First-principles data

Crystal	Space group	System	Method	Remark	Result
a-InGaZnO4 (low density, 5.53 g/cc)	-	O atom (bonded to 2 In and 1 Zn at 1.93 to 2.05 Å), defect-free quenched configuration #7	HSE06 on r2SCAN geometries	such values missed their lab check; a learned potential made the glass	nuclear quadrupole coupling constant C_Q of ¹⁷O 5.95 MHz
α-quartz SiO2	P3221	Ir on Si's site, charge 0, spin 3/2, about C1 symmetry, nucleus: Ir with 4 O at 1.84 to 1.86 Å, part of the defect and with the most spin	DFT-HSE06	transition-metal guests' couplings missed their lab check; the orbital term is left out, and may be large; the isotropic part lacks core polarization; in a test radical the isotropic part was over 25% off the all-electron value	axial ¹⁹³Ir hyperfine coupling b (A∥ = a + 2b) -2.50 MHz
α-Al2O3	-	Al vacancy, charge +3, spin 2, about C1 symmetry, nucleus: Al with 6 O at 1.82 to 1.94 Å, 1.9 Å from the atom with the most spin	r2SCAN on HSE06 geometries	a lower, rearranged state exists; the state is in doubt; the ground state is unsure; the isotropic part lacks core polarization	²⁷Al Fermi contact coupling A_iso -8.53 MHz; axial part b of the aluminum-27 hyperfine interaction (A∥ = A_iso + 2b) -0.28 MHz
bare Mo(110)	-	reaction TaCl5 → TaCl4* + Cl* at a full inhibitor layer of (dimethylamino)trimethylsilane (bound by SiMe3(NMe2) → SiC5H14N* + ½ H2; 2.0 per nm²), 1.54 nm² cell, gas at 10 Pa	transition-state theory on rev-vdW-DF2//r2SCAN+rVV10	not checked against measurements; from a constrained structure, not a true saddle; the inhibitors move aside, over an unknown barrier; the top may be a constrained point on the way into the layer; with estimated vibrations	log10 of the net rate per site in s⁻¹ at 250 °C, ignoring competing reactions 2.8; log10 of the net rate per site in s⁻¹ at 400 °C, ignoring competing reactions 2.1; log10 of the net rate per site in s⁻¹ at 550 °C, ignoring competing reactions 1.7
O2 on the clean bixbyite Y2O3(111) surface	-	coverage 0.52 × 10¹⁴ cm⁻², molecular state	ωB97M-V//r2SCAN+rVV10	not checked against measurements	adsorption energy, defined as E(adsorbate/surface) − E(surface) − E(free adsorbate) -0.12 eV
GaN	-	Ga vacancy, charge 0, spin 3/2, about C3v symmetry, nucleus: Ga with 4 N at 1.92 to 1.95 Å, 1.92 Å from the atom with the most spin, mean of 3 alike	r2SCAN on HSE06 geometries	the isotropic part lacks core polarization; in a test radical the isotropic part was over 25% off the all-electron value	isotropic hyperfine parameter a(⁶⁹Ga) -31.0 MHz; axial hyperfine coupling constant b of ⁶⁹Ga (with A∥ = a + 2b) 0.96 MHz
slab model of the orthorhombic Pca21 HfO2 (001) surface (free-standing, 6 cation layers)	-	bulk polarization along c, both surfaces with 1 NH3 adsorbed apiece per 26 Å² cell, surface polarity assigned as cleaved	PBEsol on r2SCAN+rVV10 geometries	not checked against measurements; the film left that phase as it relaxed, and what it became depends on the search; sensitive to the arrangement of H	vacuum level on the side the polarization points toward minus that on the opposite side 0.00 eV
amorphous Ir65C35	-	melt-quenched, atoms at rest	LDA + Kubo-Greenwood on PBEsol geometries	the same calculation in r2SCAN missed its lab check on glasses; some light atoms bonded to each other; a learned potential made the glass	residual resistivity 160 micro-ohm cm